DFT results

Si-terminated (021) surface of C49-TiSi2 containing one Ir-on-Ti point defect at a depth of 1.3 Å, a < c < b setting | BEEF-vdW on rescaled rev-vdW-DF2 geometries (remark: the same calculation in rev-vdW-DF2 missed its lab check on pure metals; the real surface would probably be partly covered by its own adatoms) | substitution energy (Ir taken from solid Ir, Ti returned to solid Ti) 1.20 eV | segregation energy (from the like site 4.5 Å deep, negative if this site is favored) -0.93 eV